{"formula": "Ca2AgTeO6", "sg": "P1", "xc": "r2SCAN", "elastic stiffness constant C45 [GPa]": 5.6, "elastic stiffness constant C46 [GPa]": 8.1, "elastic stiffness constant C56 [GPa]": -1.7}
{"formula": "TiPd14Ag", "sg": "P4/mmm", "xc": "r2SCAN", "ratio of absorption cross-section to particle volume for a small sphere suspended in water at wavelengths of 400 to 700 nm [μm²/μm³]": 14, "ratio of absorption cross-section to particle volume for a small sphere suspended in water at wavelengths of 700 to 1350 nm [μm²/μm³]": 3.0}
{"formula": "monoclinic Ba₃Ir₂Ga₄", "sg": "C2/m", "xc": "r2SCAN", "gallium 4p occupation number per atom": 2.4, "occupied Ga 4p band center relative to the Fermi level [eV]": -2.15}
{"formula": "monoclinic C₄H₁₄MgN₂O₁₀P₂", "sg": "P2₁", "xc": "r2SCAN+rVV10", "in-plane electron mass [m₀]": 21, "electron effective mass mn* (density of states) [m₀]": 13, "Nc at 300 K [cm⁻³]": 1.1e+21, "gap to the next-higher conduction band [eV]": 0.00, "mh [m₀]": 29, "in-plane hole effective mass [m₀]": 30}
{"formula": "Sc2IrPt3Si4", "sg": "P-4m2", "xc": "r2SCAN", "elastic stiffness constant C11 [GPa]": 253, "elastic stiffness constant C12 [GPa]": 143, "elastic stiffness constant C13 [GPa]": 157, "elastic stiffness constant C33 [GPa]": 267, "elastic stiffness constant C44 [GPa]": 59.8, "elastic stiffness constant C66 [GPa]": 101}
{"formula": "monoclinic NbVIr₂Sn₂", "sg": "Pm", "case": "recoil-free γ-ray resonance absorption by iridium-193", "xc": "r2SCAN", "average isomer shift relative to Ir metal [mm/s]": 1.07}
{"formula": "CsAgC2", "sg": "P42/mmc", "xc": "r2SCAN", "average electron effective mass [m₀]": 0.47}
{"formula": "triclinic C₁₂H₁₆CdN₂O₁₀", "sg": "P1̄", "xc": "r2SCAN+rVV10", "distance to the convex hull [meV per atom]": 151, "atomisation energy per atom [eV per atom]": 4.76, "crystal density [g cm⁻³]": 2.11}